Q: What does optB88-vdW give for orthorhombic Ba2SrCaP2O (Immm)?
A: The calculated E_gap is 0.5 eV.

Task: estimate the HISS result for a neutral C vacancy (VC) (site 4 of 4) in tetragonal ordered Ta0.625Nb0.375C (P4/mmm) (32-atom supercell).
Answer: DOS within ~0.4 eV of E_F 0.284 states/eV per atom

Task: estimate the HSE result for hexagonal RbSnBi (P6_3mc).
Answer: calculated E_gap (HOMO-LUMO) 0.176 eV

Q: What does GFN1-xTB (tight binding) give for Sb on the Se site (SbSe) (site 3 of 4) in orthorhombic Ti2WMoSe8 (Imm2) (1 in every 16 substituted) (remark: doubtful: it relaxed to a cell whose proportions differ from the given one's by over 8%)?
A: The DOS within ~0.4 eV of E_F is 0.572 states/eV per atom.

Q: What does GGA-PBEsol give for WCoNi2Si5 (P3m1)?
A: The volume is 13 Å3/atom.

Task: estimate the r²SCAN+SOC result for La on the Ba site (LaBa) in monoclinic BaIrCu (C2/m) (1 in every 12 substituted).
Answer: DOS within ~0.4 eV of E_F 0.466 states/eV per atom

Q: What does r²SCAN+rVV10 give for a 2D form of orthorhombic Sn2Te3 (Pnma) (1 layer thick)?
A: The average nearest-neighbor distance is 2.935 angstrom, the vertical distance between the top and bottom atoms is 7.022 angstrom, the lattice parameter a is 4.217 angstrom and the length of lattice vector b is 9.673 angstrom.

Task: estimate the GGA-PBEsol result for a neutral Ir vacancy (site 4 of 4) in W2Ir9Pt (P4/mmm) (48-atom cell, from the pure elements).
Answer: formation energy E_f 2.5 eV

Q: What does HSE give for monoclinic In3NAsSb (Cm)?
A: The DOS within ~0.2 eV of E_F is 0.065 states/eV per atom.

Task: estimate the PET-MAD-S 1.6 (machine-learned potential) result for a neutral Se vacancy in a sheet of TeSe2 (36-atom cell, Se-rich).
Answer: formation energy E_f 0.8 eV

Task: estimate the MACE-MPA-0+D3(BJ) (machine-learned potential) result for a neutral Zr antisite on the Hf site (ZrHf) in trigonal HfZr2S4Se2 (P-3m1) (63-atom host supercell, chemical potentials taken from the elemental phases).
Answer: formation energy E_f 0.2 eV

Task: estimate the PBEsol+D3(BJ) result for Sr on the K site (SrK) in tetragonal KTlCl2 (P4/mmm) (1 in every 8 substituted) (remark: doubtful: it includes the strain energy of another functional's geometry).
Answer: substitutional energy -0.2 eV

Q: What does r²SCAN give for neutral interstitial F (F_i) in rhombohedral Cr3GaHfSe8 (R3m) (26-atom host supercell, chemical potentials taken from the elemental phases)?
A: The formation energy E_f is -1.1 eV.

Task: estimate the GGA-PBEsol result for a thin film exposing the (111) face of TiRh3 (~13 Å thick, outermost Rh replaced by Ir).
Answer: average nearest-neighbor distance 2.626 angstrom, vertical distance between the top and bottom atoms 10.88 angstrom and d_NN between a substituted site and the rest of the film 2.608 angstrom

Q: What does LDA give for Ag on the In site (AgIn) in wolframite-type InNbO4 (1 in every 4 substituted) (remark: doubtful: the moment doesn't fit the electron count, so bands are partly filled on this k-mesh)?
A: The net magnetic moment of the simulation cell (spin only) is 1.818 μB and the maximum local spin moment is 0.629 μB.

Q: What does HSE give for F substituting for O (next to 5 Li and 1 Ru) in Li3RuO4 (P2/c) (1 in 16)?
A: The calculated width of the largest electronic gap close to E_F is 1.974 eV, the calculated E_gap (HOMO-LUMO) is 1.974 eV, the net magnetic moment of the simulation cell (spin only) is 1 μB and the maximum local spin moment is 1.729 μB.

Q: What does r²SCAN give for MoSi2-type Ti2Pd (I4/mmm)?
A: The DOS within ~0.4 eV of E_F is 0.693 states/eV per atom.

Task: estimate the r²SCAN result for a thin film exposing the (10-10) face of Hf2ZnC (thickness ≈ 8 Å, indices referred to the ordered cell, Sn substituted for the outermost Zn) (remark: doubtful).
Answer: DOS within ~0.2 eV of E_F 0.436 states/eV per atom

Q: What does GGA-PBEsol give for Si substituting for Ge (8-fold site) in Ca5Ge3 (I4/mcm) (1 in 12)?
A: The substitutional energy is 0.5 eV.

Q: What does LDA give for a neutral Ta antisite on the Ge site (TaGe) (next to 1 Ge, 3 Hf and 5 Ta) in monoclinic Hf2Ta3Ge4 (P2_1/c) (36-atom host supercell, chemical potentials taken from the elemental phases) (remark: doubtful: it includes the strain energy of another functional's geometry)?
A: The formation energy E_f is 3.2 eV.

Task: estimate the SevenNet-0 (machine-learned potential) result for a neutral Ge vacancy (site 2 of 3) in Ge3Si (Pmc21) (32-atom cell, Ge-rich) (remark: doubtful: a label or description may not fit the structure that was computed).
Answer: formation energy E_f 1.4 eV

Q: What does r²SCAN give for MgInAl (P4/nmm)?
A: The lattice parameter a is 3.094 angstrom, the unit-cell parameter c is 13.11 angstrom, the volumetric mass density is 4.396 g/cc, the average nearest-neighbor distance is 2.973 angstrom and the shortest interatomic distance is 2.840 angstrom.

Q: What does r²SCAN+rVV10 give for Mn substituting for In (site 2 of 2) in In2Te5 (P1) (1 in 8)?
A: The net magnetic moment of the simulation cell (spin only) is 4 μB and the maximum local spin moment is 4.202 μB.

Q: What does BLYP+U give for Zn on the Ga site (ZnGa) (site 2 of 2) in rhombohedral ordered In1.5Ga0.5O3 (R-3) (1 in every 4 substituted)?
A: The net magnetic moment of the simulation cell (spin only) is 0.997 μB and the maximum local spin moment is 0.088 μB.